[BEEF-vdW + harmonic transition-state theory on rescaled rev-vdW-DF2 geometries and vibrations] nitrogen outdiffusion at the platinum (111) surface, θ_N = 10.6 nm⁻² (5 atoms/cell), least-bound atom, IS: lowest minimum at depth 2.15–4.3 Å, FS: lowest subsurface minimum at depth ≤ 2.15 Å, rest of the adlayer still adsorbed (remark: not checked against measurements): decimal logarithm of the rate constant k in reciprocal seconds at 200 °C = -4.9, decimal logarithm of the rate constant k in reciprocal seconds at 300 °C = -1.7, decimal logarithm of the rate constant k in reciprocal seconds at 400 °C = 0.6
[transition-state theory on r2SCAN+rVV10] GeSe (amorphous), reaction Ge-Ge + H2S → Ge-SH + H-Ge of one molecule with one Ge-Ge bond, for one 2.72 Å bond taken as typical, between an attacked Ge with 2 Se and 1 Ge nearest neighbours and a leaving Ge with 2 Se and 2 Ge at 114°, 115° and 127° to the bond (remark: not checked against measurements; a learned potential made the glass; other bonds change too; may be several orders of magnitude too high; no tunnelling or back reaction): decadic logarithm of the rate coefficient in s⁻¹ for a molecule in the site neighbouring the bond at 25 °C = 9.3
[rev-vdW-DF2 + harmonic transition-state theory] inward diffusion of Cl at the Si-terminated IrSi(011) surface, axes b < a < c, 1.3 Cl atoms/nm², from its most stable site on the surface to that up to 2.15 Å deep (remark: not checked against measurements; a whole plane shifted sideways, so it may depend on the slab's size; the saddle leads to a state with a displaced host atom): decimal logarithm of the rate constant k in reciprocal seconds at 200 °C = -60.0, decimal logarithm of the rate constant k in reciprocal seconds at 300 °C = -47.4, decimal logarithm of the rate constant k in reciprocal seconds at 400 °C = -38.6
[BEEF-vdW + harmonic transition-state theory on rescaled rev-vdW-DF2 geometries and vibrations] outward H diffusion at the (0001) facet of ferromagnetic Co, Γ_H = 14.7 nm⁻² (7 atoms per cell), only the most weakly bound adatom moves, most stable site 2.15–4.3 Å deep → most stable site 0–2.15 Å deep, over-the-barrier only (no tunneling) (remark: not checked against measurements): decimal logarithm of the rate constant k in reciprocal seconds at 200 °C = 6.3, decimal logarithm of the rate constant k in reciprocal seconds at 300 °C = 7.5, decimal logarithm of the rate constant k in reciprocal seconds at 400 °C = 8.3
[transition-state theory on r2SCAN+rVV10] phosphosilicate glass (PSG) with P:Si = 1:8 (Si32P4O74 model), reaction P=O + H2 → P(H)-OH of one molecule with one P=O bond, at one representative 1.45 Å bond, attacked P with P–O bond lengths of 1.45, 1.57, 1.57 and 1.58 Å, double-bonded O bound to 1 P (remark: not checked against measurements; the glass is a bond-switching model; may be several orders of magnitude too high; no tunnelling or back reaction): decadic logarithm of the rate coefficient in s⁻¹ for a molecule in the site neighbouring the bond at 25 °C = -30.5, lg r at 25 °C (reaction frequency r per bond in s⁻¹, gas uptake equilibrated at 1 bar) = -32.3
[BEEF-vdW + harmonic transition-state theory on rescaled rev-vdW-DF2 geometries and vibrations] N in-diffusion at the Si-terminated (10-11) surface of hexagonal MoSi2, weakest-bound of 4 N adatoms per supercell (5.6 atoms/nm²), from its preferred subsurface site in the top 2.15 Å to its preferred site 2.15 to 4.3 Å below the surface, others still adsorbed (remark: not checked against measurements; the layer reconstructs the surface, and other reconstructions may be lower; metastable, as a structure with another adatom moved lies lower; a lower route may have been missed): decimal logarithm of the rate constant k in reciprocal seconds at 200 °C = -11.7, decimal logarithm of the rate constant k in reciprocal seconds at 300 °C = -7.4, decimal logarithm of the rate constant k in reciprocal seconds at 400 °C = -4.3
[RPBE + harmonic transition-state theory on rescaled rev-vdW-DF2 geometries and vibrations] fluorine outdiffusion at the niobium (110) surface, 1.6 fluorine atoms per square nanometer, reaching the best surface site from the best buried site no deeper than 2.15 Å (remark: not checked against measurements): decimal logarithm of the rate constant k in reciprocal seconds at 200 °C = 10.2, decimal logarithm of the rate constant k in reciprocal seconds at 300 °C = 10.6, decimal logarithm of the rate constant k in reciprocal seconds at 400 °C = 10.9
[transition-state theory on r2SCAN+rVV10] OH-containing amorphous SiO2 (OH/Si molar ratio 1/6, cell composition Si36O75H6), reaction Si-OH + H2S → Si-SH + H2O of one molecule with one Si-OH bond, single reaction site chosen for low E_product, 1.62 Å bond, first shell of attacked Si: 4 O, of leaving O: 1 H and 1 Si, θ(Si–O–H) = 118° (remark: not checked against measurements; the glass is a bond-switching model; may be several orders of magnitude too high; no tunnelling or back reaction): decadic logarithm of the rate coefficient in s⁻¹ for a molecule in the site neighbouring the bond at 25 °C = -24.1, lg r at 25 °C (reaction frequency r per bond in s⁻¹, gas uptake equilibrated at 1 bar) = -24.1
[rev-vdW-DF2 + harmonic transition-state theory] inward migration of H at the Ni-terminated (100) surface of δ-Ni2Si, axes b < a < c, the most weakly bound atom of an adsorbed layer of 9.6 H atoms/nm² (5 per cell), with the others left on the surface, from its most stable site on the surface to that up to 2.15 Å deep, no tunneling (remark: not checked against measurements; metastable, as a structure with two adatoms bonded lies lower): decimal logarithm of the rate constant k in reciprocal seconds at 200 °C = 0.1, decimal logarithm of the rate constant k in reciprocal seconds at 300 °C = 2.4, decimal logarithm of the rate constant k in reciprocal seconds at 400 °C = 4.0
[rev-vdW-DF2 + harmonic transition-state theory] F migration (outward) at PtSi(011) (Si termination), b<a<c axes, the most weakly bound of 4 adsorbed F atoms per cell (5.1 atoms/nm²), the others staying on the surface, from the minimum-energy site in the 2.37–4.73 Å depth range to the minimum-energy site in the 0–2.37 Å depth range (remark: not checked against measurements): decimal logarithm of the rate constant k in reciprocal seconds at 200 °C = -0.4, decimal logarithm of the rate constant k in reciprocal seconds at 300 °C = 1.9, decimal logarithm of the rate constant k in reciprocal seconds at 400 °C = 3.5
[transition-state theory on r2SCAN+rVV10] organosilicate glass (SiCOH) with CH3/Si = 1 (Si22C22O33H66 model), reaction Si-CH3 + HBr → Si-Br + CH4 of one molecule with one Si-CH3 bond, bond length 1.84 Å at one typical site, attacked Si: O 1.62, 1.63, 1.63 Å, C 1.84 Å, leaving C neighbours 3 H and 1 Si, angles with the bond 111°, 111°, 111° (remark: not checked against measurements; the glass is a bond-switching model; may be several orders of magnitude too high; no tunnelling or back reaction): decadic logarithm of the rate coefficient in s⁻¹ for a molecule in the site neighbouring the bond at 25 °C = -15.5, lg r at 25 °C (reaction frequency r per bond in s⁻¹, gas uptake equilibrated at 1 bar) = -21.4
[transition-state theory on r2SCAN+rVV10] HfSiO4 (amorphous), reaction Si-O + NH3 → Si-NH2 + H-O of one molecule with one Si-O bond, attack at the Si of one SiO4 unit, 1.62 Å bond taken as typical, leaving O shared by 2 Si with a bridging angle of 133° (remark: not checked against measurements; a learned potential made the glass; other bonds change too; may be several orders of magnitude too high; the search is unsure in glasses with a metal; includes the molecule's move from another atom, where it may react more easily; a higher saddle may lie on the way; the search may have missed a lower form; no tunnelling or back reaction): decadic logarithm of the rate coefficient in s⁻¹ for a molecule in the site neighbouring the bond at 25 °C = -11.4
[RPBE + harmonic transition-state theory on rescaled rev-vdW-DF2 geometries and vibrations] H diffusion toward the bulk at the Rh(100) surface, 15.5 H atoms per nm² adsorbed (9 per cell), weakest-bound atom only, from its best site no deeper than 2.15 Å to the best site in the 2.15–4.3 Å depth range, remaining H left on the surface, over-the-barrier only (remark: not checked against measurements): decimal logarithm of the rate constant k in reciprocal seconds at 200 °C = 8.2, decimal logarithm of the rate constant k in reciprocal seconds at 300 °C = 9.0, decimal logarithm of the rate constant k in reciprocal seconds at 400 °C = 9.5
[transition-state theory on r2SCAN+rVV10] hydrogenated amorphous silicon, with 10% H (modelled as H12Si108), reaction Si-Si + H2S → Si-SH + H-Si of one molecule with one Si-Si bond, at one 2.45 Å bond picked for a low product, with the attacked Si bonded to 1 H and 3 Si, and the leaving Si to 4 Si at angles of 109°, 119° and 122° to the bond (remark: not checked against measurements; a learned potential made the glass; other bonds change too; may be several orders of magnitude too high; no tunnelling or back reaction): decadic logarithm of the rate coefficient in s⁻¹ for a molecule in the site neighbouring the bond at 25 °C = -14.7
[BEEF-vdW + harmonic transition-state theory on rescaled rev-vdW-DF2 geometries and vibrations] outward diffusion of O at the Al/Ru-terminated RuAl(110) surface, the most weakly bound atom of an adsorbed layer of 5.3 O atoms/nm² (4 per cell), with the others left on the surface, from its most stable site up to 2.15 Å deep to that on the surface (remark: not checked against measurements): decimal logarithm of the rate constant k in reciprocal seconds at 200 °C = 12.4, decimal logarithm of the rate constant k in reciprocal seconds at 300 °C = 12.5, decimal logarithm of the rate constant k in reciprocal seconds at 400 °C = 12.5
[transition-state theory on r2SCAN+rVV10] InGaZnO4 (amorphous), reaction In-O + H2 → In-H + H-O of one molecule with one In-O bond, at one 2.09 Å bond chosen for a low-lying TS, where the attacked In has 5 O neighbors and the leaving O has 1 Zn and 2 In, at 93° and 132° to the bond (remark: not checked against measurements; a learned potential made the glass; other bonds change too; the search is unsure in glasses with a metal; reducing the cations instead may be far more favourable; no tunnelling or back reaction): decadic logarithm of the rate coefficient in s⁻¹ for a molecule in the site neighbouring the bond at 400 °C = 11.1, decadic logarithm of the rate coefficient in s⁻¹ for a molecule in the site neighbouring the bond at 900 °C = 11.6